* tetragonal La2Pt4Sn3Sb (space group P-4m2, No. 115): r2SCAN ħω_p (intraband, unscreened) 4.26 eV, smallest principal Drude plasma energy ħω_p 2.99 eV, position of the lowest plasmon resonance 12.17 eV, plasmonic quality factor −ε_1/ε_2 at 633 nm 0.23, absorptance averaged over the solar spectrum in the opaque limit 43 %, visible transmittance T_vis at a film thickness of 10 nm 34 %
* orthorhombic FeAl2 (space group Cmcm, No. 63): r2SCAN ħω_p (intraband, unscreened) 4.50 eV, smallest principal Drude plasma energy ħω_p 3.69 eV, position of the lowest plasmon resonance 17.86 eV, absorptance averaged over the solar spectrum in the opaque limit 48 %, visible transmittance T_vis at a film thickness of 10 nm 22 %, bandwidth of hyperbolic dispersion 0.00 eV
* Mo2IrPd (space group Pmm2): r2SCAN ħω_p (intraband, unscreened) 5.49 eV, smallest principal Drude plasma energy ħω_p 4.49 eV, position of the lowest plasmon resonance 10.80 eV, absorptance averaged over the solar spectrum in the opaque limit 36 %, visible transmittance T_vis at a film thickness of 10 nm 12 %, bandwidth of hyperbolic dispersion 0.00 eV
* tetragonal ZnGa4Al4 (space group I4/mmm, No. 139): r2SCAN ħω_p (intraband, unscreened) 10.68 eV, smallest principal Drude plasma energy ħω_p 10.53 eV, position of the lowest plasmon resonance 14.67 eV, plasmonic quality factor −ε_1/ε_2 at 633 nm 2.5, absorptance averaged over the solar spectrum in the opaque limit 8 %, visible transmittance T_vis at a film thickness of 10 nm 7 %
* orthorhombic Nb3C2 (space group Fddd, No. 70): r2SCAN ħω_p (intraband, unscreened) 2.82 eV, smallest principal Drude plasma energy ħω_p 2.31 eV, position of the lowest plasmon resonance 22.64 eV, absorptance averaged over the solar spectrum in the opaque limit 45 %, visible transmittance T_vis at a film thickness of 10 nm 21 %, bandwidth of hyperbolic dispersion 0.00 eV
* orthorhombic MgAu4 (space group Imma, No. 74): r2SCAN ħω_p (intraband, unscreened) 6.83 eV, smallest principal Drude plasma energy ħω_p 6.29 eV, plasmonic quality factor −ε_1/ε_2 at 633 nm 2.0, absorptance averaged over the solar spectrum in the opaque limit 22 %, visible transmittance T_vis at a film thickness of 10 nm 39 %, bandwidth of hyperbolic dispersion 0.00 eV
* VRh3Zn2 (space group P4/mmm): r2SCAN ħω_p (intraband, unscreened) 3.57 eV, position of the lowest plasmon resonance 13.05 eV, absorptance averaged over the solar spectrum in the opaque limit 41 %, visible transmittance T_vis at a film thickness of 10 nm 14 %, absorptive part ε_2 of the interband dielectric function averaged from 800 to 2500 nm 40
* monoclinic Sc2CoGe3 (space group Cm, No. 8): r2SCAN ħω_p (intraband, unscreened) 2.96 eV, smallest principal Drude plasma energy ħω_p 2.40 eV, position of the lowest plasmon resonance 17.03 eV, absorptance averaged over the solar spectrum in the opaque limit 43 %, visible transmittance T_vis at a film thickness of 10 nm 22 %, bandwidth of hyperbolic dispersion 0.00 eV
* V2CrB2 (space group P4/mbm): r2SCAN ħω_p (intraband, unscreened) 3.04 eV, smallest principal Drude plasma energy ħω_p 2.98 eV, absorptance averaged over the solar spectrum in the opaque limit 41 %, visible transmittance T_vis at a film thickness of 10 nm 18 %, bandwidth of hyperbolic dispersion 0.00 eV, absorptive part ε_2 of the interband dielectric function averaged from 800 to 2500 nm 48
* Ti2W2Mn (space group I4/mmm): r2SCAN ħω_p (intraband, unscreened) 4.91 eV, smallest principal Drude plasma energy ħω_p 3.53 eV, position of the lowest plasmon resonance 15.17 eV, absorptance averaged over the solar spectrum in the opaque limit 40 %, visible transmittance T_vis at a film thickness of 10 nm 20 %, bandwidth of hyperbolic dispersion 0.00 eV
* monoclinic La4COS2 (space group P2/m, No. 10): r2SCAN ħω_p (intraband, unscreened) 3.63 eV, smallest principal Drude plasma energy ħω_p 3.47 eV, position of the lowest plasmon resonance 11.86 eV, absorptance averaged over the solar spectrum in the opaque limit 60 %, visible transmittance T_vis at a film thickness of 10 nm 70 %, bandwidth of hyperbolic dispersion 0.00 eV
* La3RhC4 (space group C2/m): r2SCAN ħω_p (intraband, unscreened) 2.16 eV, smallest principal Drude plasma energy ħω_p 1.84 eV, position of the lowest plasmon resonance 12.99 eV, plasmonic quality factor −ε_1/ε_2 at 633 nm 0.29, absorptance averaged over the solar spectrum in the opaque limit 49 %, visible transmittance T_vis at a film thickness of 10 nm 47 %
* orthorhombic MgCu3Si2 (space group Immm, No. 71): r2SCAN ħω_p (intraband, unscreened) 5.63 eV, smallest principal Drude plasma energy ħω_p 5.13 eV, position of the lowest plasmon resonance 16.72 eV, plasmonic quality factor −ε_1/ε_2 at 633 nm 0.42, absorptance averaged over the solar spectrum in the opaque limit 36 %, visible transmittance T_vis at a film thickness of 10 nm 41 %
* tetragonal Y3Cu2Zn (space group P4/mmm, No. 123): r2SCAN ħω_p (intraband, unscreened) 4.33 eV, smallest principal Drude plasma energy ħω_p 4.09 eV, position of the lowest plasmon resonance 12.28 eV, plasmonic quality factor −ε_1/ε_2 at 633 nm 0.08, absorptance averaged over the solar spectrum in the opaque limit 42 %, visible transmittance T_vis at a film thickness of 10 nm 40 %
* orthorhombic YNi4Ga (space group Cmmm, No. 65): r2SCAN ħω_p (intraband, unscreened) 4.02 eV, smallest principal Drude plasma energy ħω_p 3.69 eV, position of the lowest plasmon resonance 14.44 eV, plasmonic quality factor −ε_1/ε_2 at 633 nm 0.36, absorptance averaged over the solar spectrum in the opaque limit 34 %, visible transmittance T_vis at a film thickness of 10 nm 25 %
* SrPtSn (space group C2/m): r2SCAN ħω_p (intraband, unscreened) 3.64 eV, smallest principal Drude plasma energy ħω_p 2.37 eV, position of the lowest plasmon resonance 11.54 eV, plasmonic quality factor −ε_1/ε_2 at 633 nm 0.26, absorptance averaged over the solar spectrum in the opaque limit 47 %, visible transmittance T_vis at a film thickness of 10 nm 38 %